Calculated properties

Within DFT-HSE06, interstitial Rh in alpha-Al2O3 (R-3c) (charge +1, spin 1, about S6 symmetry, nucleus: Al with 6 O at 1.83 to 1.98 Å, 3.7 Å from the atom with the most spin, mean of 6 alike) (remark: the isotropic part lacks core polarization) is found to have a smallest-magnitude principal value of the ²⁷Al hyperfine tensor of 2.40 MHz, an intermediate-magnitude principal value of the ²⁷Al hyperfine tensor of 2.65 MHz and a largest-magnitude principal value of the ²⁷Al hyperfine tensor of 4.20 MHz.